DFT results

| Crystal | Space group | Case | Method | Remark | Result |
|---|---|---|---|---|---|
| ZrHf5C3N3 | P3m1 | Mo substituting for Hf (MoHf) (site 3 of 5), 1 out of 15 | mBEEF | - | mean density of states in a window of roughly ±0.4 eV centred on EF 0.218 states/eV per atom |
| ordered CoAs0.25Sb0.75 | Pmm2 | neutral As self-interstitial (As(i)), 32 atoms per supercell | BLYP | doubtful: a label or description may not fit the structure that was computed | mean density of states in a window of roughly ±0.4 eV centred on EF 0.685 states/eV per atom |
| NiAg4Al5 | Pm | - | DFT-PBEsol | - | mean density of states in a window of roughly ±0.4 eV centred on EF 0.275 states/eV per atom |
| intermetallic Sr3MgAg8 | Cm | neutral Sr self-interstitial (Sr(i)), 36 atoms per supercell | hybrid DFT (HSE06) | doubtful: a label or description may not fit the structure that was computed | mean density of states in a window of roughly ±0.4 eV centred on EF 0.418 states/eV per atom |
| intermetallic Fe7PtNi6 | P4/mmm | - | DFT-PBEsol | - | mean density of states in a window of roughly ±0.4 eV centred on EF 0.810 states/eV per atom; near-EF spin polarization -34.41 %; G_Hill 104.3 GPa; polycrystalline Young's modulus (Hill) 269.5 GPa; stiffness matrix element C11 408.4 GPa; stiffness matrix element C12 69.85 GPa |
| La4In3 | R-3 | - | r²SCAN+SOC | - | mean density of states in a window of roughly ±0.4 eV centred on EF 0.937 states/eV per atom |
| Ga6NAs4Sb | Cm | neutral Ga vacancy (VGa) (site 3 of 6), 36 atoms per supercell | hybrid DFT (HSE06) | - | mean density of states in a window of roughly ±0.4 eV centred on EF 0.092 states/eV per atom |
| BaNiRuGe2 (barium nickel ruthenium germanide) | I-4m2 | neutral Ru antisite on the Ni site (RuNi), 25 atoms per supercell | optPBE-vdW | - | mean density of states in a window of roughly ±0.4 eV centred on EF 0.427 states/eV per atom |
| HfCoSi (hafnium cobalt silicide) | Pnma | neutral Co antisite on the Si site (CoSi), 24 atoms per supercell | hybrid DFT (HSE06) | - | mean density of states in a window of roughly ±0.4 eV centred on EF 0.454 states/eV per atom |
| intermetallic LaPd2Al3 | P6/mmm | In substituting for Al (InAl), x_In = 11.1% | rMS-RPBEl | - | mean density of states in a window of roughly ±0.4 eV centred on EF 0.481 states/eV per atom |
| TiCr2 | Fd-3m | Sb substituting for Ti, 1 in 8 | BLYP | - | mean density of states in a window of roughly ±0.4 eV centred on EF 0.817 states/eV per atom |
| Ti2Co3Ni | R-3m | Zr substituting for Ti, 1 in 8 | HSEsol | doubtful: the cells may be in different spin or electronic states, so their differences needn't come from the stated change | mean density of states in a window of roughly ±0.4 eV centred on EF 0.533 states/eV per atom |
| intermetallic Pt9CuZn2 | P4/mmm | neutral Cu antisite on the Pt site (CuPt) (site 1 of 4), 48 atoms per supercell | DFT (r2SCAN) | - | mean density of states in a window of roughly ±0.4 eV centred on EF 0.739 states/eV per atom |
| intermetallic MoAl5 | R-3c | - | MS-PBEl | - | mean density of states in a window of roughly ±0.4 eV centred on EF 0.253 states/eV per atom |
| quadruple perovskite Cu3Cr4LaO12 | - | B substituting for O (BO), 1 out of 24 | DFT-PBEsol | - | mean density of states in a window of roughly ±0.4 eV centred on EF 0.376 states/eV per atom; near-EF spin polarization 76.55 %; net spin magnetic moment per cell 15 Bohr magnetons; max. atomic spin moment ms 1.990 Bohr magnetons |
| Y6AsN2S2 | C2/m | Sc substituting for Y (ScY) (site 1 of 2), 1 out of 24 | DFT (r2SCAN) | - | mean density of states in a window of roughly ±0.4 eV centred on EF 0.368 states/eV per atom |
| intermetallic Ag7AuSn | Imm2 | - | HSE12s | - | mean density of states in a window of roughly ±0.4 eV centred on EF 0.230 states/eV per atom; ΔE_mix vs. I4/mmm Au8Sn and I4/mmm Ag8Sn -18.64 meV atom⁻¹ |
| CoPtNiAl | Cm | Sn substituting for Al, 1 in 9 | r²SCAN+rVV10 | - | mean density of states in a window of roughly ±0.4 eV centred on EF 0.777 states/eV per atom; near-EF spin polarization -47.44 %; net spin magnetic moment per cell 22 Bohr magnetons; max. atomic spin moment ms 1.790 Bohr magnetons |
| ZrTi3Mn2 | P4/mmm | Co substituting for Mn, 25% Co | hybrid DFT (HSE06) | - | mean density of states in a window of roughly ±0.4 eV centred on EF 0.510 states/eV per atom |
| ordered ScSe0.5S0.5(11-20) slab | P63/mmc | 7.3 Å thick film | hybrid DFT (HSE06) | - | mean density of states in a window of roughly ±0.4 eV centred on EF 0.458 states/eV per atom |
| diniobium carbide (Nb2C) | P-3m1 | Sr substituting for Nb (SrNb), 1 out of 18 | DFT (LDA) | - | mean density of states in a window of roughly ±0.4 eV centred on EF 0.602 states/eV per atom |
| intermetallic Au5Sn | R32 | Y substituting for Au (YAu) (next to 10 Au and 2 Sn), 1 out of 20 | mBEEF | - | mean density of states in a window of roughly ±0.4 eV centred on EF 0.308 states/eV per atom |
| intermetallic Ti8Al | I4/mmm | Hf substituting for Ti (HfTi) (next to 2 Al and 10 Ti), 1 out of 24 | hybrid DFT (HSE06) | - | mean density of states in a window of roughly ±0.4 eV centred on EF 0.750 states/eV per atom |
| Hf4SiC2 | P21/m | B substituting for C (BC), 1 out of 8 | MS-B86bl | - | mean density of states in a window of roughly ±0.4 eV centred on EF 0.410 states/eV per atom |
| Sc4RhCo2Zn | R-3m | Ir substituting for Rh, 1 in 4 | DFT (r2SCAN) | - | mean density of states in a window of roughly ±0.4 eV centred on EF 0.579 states/eV per atom; near-EF spin polarization -2.63 %; net spin magnetic moment per cell 3.812 Bohr magnetons; max. atomic spin moment ms 1.374 Bohr magnetons |
| La7BiSb2N2 | I4/mmm | F substituting for N, 10% F | r²SCAN+SOC | - | mean density of states in a window of roughly ±0.4 eV centred on EF 0.789 states/eV per atom |
| intermetallic IrAgCu2Al4 | P3m1 | neutral Al antisite on the Ir site (AlIr), 32 atoms per supercell | DFT-PBEsol | - | mean density of states in a window of roughly ±0.4 eV centred on EF 0.259 states/eV per atom |
| WPt2Si3 (tungsten platinum silicide) | Pmc21 | - | optB86b-vdW | - | mean density of states in a window of roughly ±0.4 eV centred on EF 0.216 states/eV per atom |
| intermetallic Ca2Mg3Ga | R-3m | neutral Mg vacancy (VMg), 24 atoms per supercell | r²SCAN+D4 | - | mean density of states in a window of roughly ±0.4 eV centred on EF 0.587 states/eV per atom |
| intermetallic SrMg9Y2 | C2/m | Pb substituting for Mg (PbMg) (site 2 of 3), 1 out of 27 | hybrid DFT (HSE06) | - | mean density of states in a window of roughly ±0.4 eV centred on EF 0.609 states/eV per atom |
| intermetallic V5Pt4Pd | P4/mmm | Au substituting for Pt (Au(Pt)) (site 2 of 2), x_Au = 25% | DFT (r2SCAN) | - | mean density of states in a window of roughly ±0.4 eV centred on EF 0.870 states/eV per atom |
| Ni3AgAl4 | P4/mmm | - | r²SCAN+rVV10 | - | mean density of states in a window of roughly ±0.4 eV centred on EF 0.346 states/eV per atom |